Relaxed structures from a DFT study of Al on Y's site next to N on O's site in Y2O3 (Ia-3)

They can include metastable forms, forms that only their symmetry keeps from distorting, and reference structures, such as a clean host or a free molecule. Many lattices were held, and may come from another functional. Learned potentials proposed many of the starting structures, and made any amorphous part.

A supercell with the defect (1 Al, 1 N, 47 O and 31 Y atoms, charge +4, net moment 1 μB), relaxed in r2SCAN:
80
Lattice="0 10.6089 0 0 0 -10.6089 -10.6089 0 0" pbc="T T T"
Y -7.868 3.035 -10.569
Y -5.279 5.322 -10.593
Y -2.658 7.602 -10.599
Y -5.188 0.077 -10.468
Y -7.983 8.188 -10.426
Y -0.208 10.604 -10.407
O -6.793 1.371 -9.577
O -3.821 3.948 -9.569
O -9.114 6.644 -9.542
O -1.594 9.229 -9.511
O -6.374 9.116 -9.313
O -1.099 1.521 -9.191
O -9.54 3.772 -9.247
O -4.252 6.81 -9.243
O -3.927 1.076 -9.08
O -6.684 4.274 -9.138
O -1.374 6.324 -9.149
O -9.299 9.517 -9.096
Y -5.303 2.692 -8.272
Y -0.049 7.905 -8.244
Y -7.65 0.009 -7.949
Y -2.366 0.013 -7.877
Y -8.296 5.289 -7.934
Y -2.982 5.304 -7.949
Y -0.018 2.683 -7.603
Y -5.296 7.933 -7.623
O -9.251 1.06 -6.793
O -1.375 4.272 -6.774
O -6.674 6.333 -6.811
O -3.946 9.543 -6.8
O -6.359 1.501 -6.681
O -4.249 3.799 -6.68
O -9.556 6.803 -6.667
O -1.059 9.116 -6.666
O -9.117 3.94 -6.352
O -6.811 9.229 -6.391
O -1.506 1.377 -6.317
O -3.808 6.674 -6.349
Y -0.068 0.003 -5.362
Y -7.932 2.389 -5.399
Y -2.672 2.992 -5.296
Y -10.6 5.312 -5.309
Y -5.287 5.276 -5.322
Y -7.91 7.592 -5.33
Y -2.66 8.275 -5.307
Y -5.29 10.581 -5.342
O -3.857 1.369 -4.238
O -6.785 3.88 -4.24
O -1.454 6.7 -4.235
O -8.981 9.318 -4.212
O -6.328 6.741 -3.954
O -9.444 1.42 -3.904
O -1.006 3.77 -3.931
O -4.243 9.102 -3.937
O -6.748 0.85 -3.784
O -3.911 4.249 -3.782
O -9.218 6.385 -3.801
O -1.35 9.573 -3.802
Al -8.297 0.142 -3.489
Y -5.301 2.655 -2.976
Y -0.005 7.951 -3.046
Y -7.616 5.294 -2.669
Y -2.267 5.285 -2.673
Y -3.015 10.601 -2.654
Y -0.038 2.641 -2.37
Y -5.15 7.779 -2.41
N -8.582 10.489 -1.609
O -1.333 1.021 -1.454
O -9.208 4.103 -1.51
O -3.858 6.313 -1.506
O -6.326 3.872 -1.37
O -0.929 6.89 -1.358
O -4.261 1.487 -1.347
O -9.367 9.397 -1.321
O -1.464 3.922 -1.078
O -6.773 6.857 -1.11
O -3.977 9.211 -1.07
O -8.956 0.98 -0.963
Y -2.661 2.372 -0.006
Y -10.603 5.26 -0.004

A supercell with the defect (1 Al, 1 N, 47 O and 31 Y atoms, charge +4, net moment 1 μB), relaxed in HSE06:
80
Lattice="0 10.6089 0 0 0 -10.6089 -10.6089 0 0" pbc="T T T"
Y -7.862 3.044 -10.565
Y -5.273 5.321 -10.59
Y -2.656 7.598 -10.596
Y -5.177 0.083 -10.458
Y -7.976 8.186 -10.407
Y -0.205 10.604 -10.403
O -6.783 1.376 -9.576
O -3.82 3.948 -9.567
O -9.115 6.643 -9.538
O -1.591 9.232 -9.516
O -6.37 9.124 -9.307
O -1.092 1.517 -9.193
O -9.537 3.777 -9.246
O -1.374 6.33 -9.151
O -4.249 6.807 -9.241
O -3.92 1.08 -9.078
O -6.68 4.273 -9.138
O -9.295 9.511 -9.088
Y -5.298 2.694 -8.272
Y -0.047 7.905 -8.242
Y -7.642 0.011 -7.946
Y -2.363 0.01 -7.877
Y -8.298 5.288 -7.933
Y -2.982 5.304 -7.947
Y -0.015 2.682 -7.603
Y -5.292 7.932 -7.617
O -9.249 1.061 -6.797
O -1.375 4.267 -6.773
O -6.675 6.336 -6.808
O -3.942 9.543 -6.797
O -6.358 1.502 -6.683
O -4.247 3.803 -6.679
O -9.556 6.795 -6.668
O -1.062 9.116 -6.668
O -9.118 3.938 -6.355
O -6.804 9.227 -6.39
O -1.507 1.375 -6.323
O -3.811 6.674 -6.349
Y -0.073 0.003 -5.369
Y -7.931 2.387 -5.404
Y -2.673 2.993 -5.298
Y -10.6 5.307 -5.311
Y -5.288 5.276 -5.322
Y -7.909 7.587 -5.332
Y -2.661 8.277 -5.308
Y -5.291 10.579 -5.341
O -3.864 1.369 -4.234
O -6.782 3.877 -4.239
O -1.451 6.696 -4.237
O -8.993 9.315 -4.227
O -6.331 6.735 -3.951
O -9.458 1.425 -3.922
O -1.017 3.773 -3.929
O -4.243 9.098 -3.935
O -6.761 0.845 -3.805
O -3.912 4.248 -3.784
O -9.218 6.383 -3.806
O -1.353 9.569 -3.806
Al -8.312 0.144 -3.507
Y -0.013 7.941 -3.058
Y -5.298 2.66 -2.978
Y -7.613 5.294 -2.67
Y -2.267 5.283 -2.673
Y -3.02 10.601 -2.653
Y -0.045 2.648 -2.369
Y -5.147 7.774 -2.408
N -8.611 10.509 -1.631
O -9.208 4.099 -1.506
O -3.854 6.316 -1.504
O -1.336 1.028 -1.447
O -6.33 3.88 -1.369
O -0.931 6.888 -1.363
O -4.258 1.487 -1.344
O -9.331 9.41 -1.311
O -1.46 3.925 -1.078
O -6.771 6.867 -1.107
O -3.989 9.214 -1.072
O -8.971 0.978 -0.97
Y -2.655 2.371 -0.005
Y -10.602 5.262 -0.004

A supercell with the defect (1 Al, 1 N, 47 O and 31 Y atoms, charge +4, net moment 1 μB), relaxed in PBEsol:
80
Lattice="0 10.6089 0 0 0 -10.6089 -10.6089 0 0" pbc="T T T"
Y -7.865 3.042 -10.563
Y -5.278 5.318 -10.591
Y -2.658 7.595 -10.595
Y -5.18 0.081 -10.462
Y -7.98 8.191 -10.419
Y -0.212 10.602 -10.403
O -6.779 1.376 -9.572
O -3.825 3.945 -9.567
O -9.12 6.649 -9.537
O -1.592 9.227 -9.507
O -6.375 9.121 -9.307
O -1.1 1.515 -9.19
O -9.537 3.785 -9.242
O -1.375 6.329 -9.153
O -4.249 6.8 -9.24
O -3.921 1.081 -9.084
O -6.683 4.271 -9.139
O -9.298 9.512 -9.096
Y -5.3 2.693 -8.276
Y -0.048 7.906 -8.246
Y -7.641 0.009 -7.947
Y -2.361 0.012 -7.874
Y -8.302 5.29 -7.933
Y -2.987 5.303 -7.948
Y -0.015 2.683 -7.6
Y -5.294 7.93 -7.616
O -9.246 1.065 -6.794
O -1.377 4.267 -6.769
O -6.676 6.335 -6.805
O -3.94 9.54 -6.794
O -6.358 1.496 -6.686
O -4.245 3.806 -6.681
O -9.554 6.793 -6.671
O -1.062 9.123 -6.669
O -9.124 3.938 -6.356
O -3.816 6.676 -6.351
O -6.799 9.227 -6.393
O -1.5 1.379 -6.322
Y -0.07 0.005 -5.366
Y -7.929 2.386 -5.404
Y -2.672 2.998 -5.297
Y -10.6 5.31 -5.312
Y -5.288 5.277 -5.322
Y -7.91 7.586 -5.332
Y -2.661 8.282 -5.307
Y -5.288 10.581 -5.342
O -3.859 1.37 -4.233
O -6.778 3.881 -4.238
O -1.45 6.7 -4.236
O -8.996 9.31 -4.227
O -6.333 6.736 -3.951
O -9.456 1.434 -3.916
O -1.016 3.782 -3.927
O -4.24 9.105 -3.934
O -6.749 0.868 -3.811
O -3.91 4.247 -3.789
O -9.217 6.385 -3.812
O -1.355 9.569 -3.812
Al -8.303 0.144 -3.496
Y -0.014 7.941 -3.058
Y -5.297 2.659 -2.983
Y -7.611 5.293 -2.67
Y -2.264 5.286 -2.672
Y -3.021 10.599 -2.654
Y -0.044 2.652 -2.368
Y -5.145 7.771 -2.404
N -8.584 10.488 -1.608
O -9.209 4.101 -1.5
O -3.858 6.311 -1.499
O -1.333 1.029 -1.448
O -6.332 3.874 -1.37
O -0.942 6.878 -1.367
O -4.255 1.482 -1.346
O -9.359 9.394 -1.314
O -1.46 3.924 -1.079
O -6.768 6.853 -1.11
O -3.984 9.208 -1.073
O -8.96 0.976 -0.956
Y -2.658 2.368 -0.007
Y -10.603 5.262 -0.004

A supercell with the defect (1 Al, 1 N, 47 O and 31 Y atoms, charge +4, net moment 1 μB), relaxed in RPBE:
80
Lattice="0 10.6089 0 0 0 -10.6089 -10.6089 0 0" pbc="T T T"
Y -7.869 3.035 -10.568
Y -5.283 5.322 -10.597
Y -2.664 7.606 -10.604
Y -5.198 0.082 -10.475
Y -7.98 8.187 -10.427
Y -0.211 10.602 -10.412
O -6.801 1.372 -9.574
O -3.819 3.951 -9.579
O -9.111 6.64 -9.549
O -1.609 9.236 -9.519
O -9.547 3.766 -9.252
O -6.368 9.11 -9.319
O -1.093 1.528 -9.199
O -4.26 6.815 -9.25
O -3.933 1.071 -9.078
O -6.685 4.279 -9.135
O -1.376 6.322 -9.147
O -9.304 9.52 -9.088
Y -5.306 2.692 -8.273
Y -0.052 7.905 -8.246
Y -2.984 5.304 -7.952
Y -7.652 0.009 -7.948
Y -2.366 0.015 -7.876
Y -8.299 5.288 -7.936
Y -0.016 2.683 -7.605
Y -5.296 7.933 -7.627
O -9.252 1.057 -6.798
O -1.374 4.276 -6.785
O -6.672 6.328 -6.821
O -3.945 9.546 -6.807
O -6.354 1.509 -6.674
O -4.254 3.793 -6.679
O -9.562 6.807 -6.668
O -1.053 9.112 -6.663
O -6.813 9.232 -6.391
O -1.507 1.373 -6.312
O -9.112 3.941 -6.346
O -3.803 6.672 -6.346
Y -0.063 0.001 -5.359
Y -7.932 2.388 -5.396
Y -2.673 2.992 -5.299
Y -10.603 5.314 -5.312
Y -5.289 5.278 -5.322
Y -7.911 7.592 -5.334
Y -2.66 8.275 -5.306
Y -5.286 10.581 -5.342
O -3.843 1.366 -4.243
O -6.79 3.882 -4.241
O -1.46 6.698 -4.238
O -8.971 9.308 -4.218
O -6.331 6.752 -3.959
O -9.436 1.425 -3.894
O -1.006 3.765 -3.937
O -4.248 9.097 -3.939
O -6.717 0.838 -3.755
O -3.914 4.253 -3.778
O -9.223 6.376 -3.798
O -1.346 9.578 -3.794
Al -8.282 0.133 -3.474
Y -5.3 2.653 -2.977
Y -0.005 7.948 -3.045
Y -7.621 5.293 -2.671
Y -2.274 5.288 -2.676
Y -3.015 10.6 -2.655
Y -0.043 2.645 -2.376
Y -5.166 7.79 -2.407
N -8.528 10.452 -1.578
O -1.325 1.019 -1.465
O -9.212 4.1 -1.516
O -3.87 6.317 -1.519
O -6.326 3.862 -1.369
O -0.928 6.904 -1.353
O -4.263 1.494 -1.347
O -9.366 9.37 -1.324
O -1.474 3.929 -1.078
O -6.79 6.854 -1.115
O -3.986 9.217 -1.069
O -8.918 0.958 -0.947
Y -2.662 2.373 -0.01
Y -10.606 5.262 -0.007
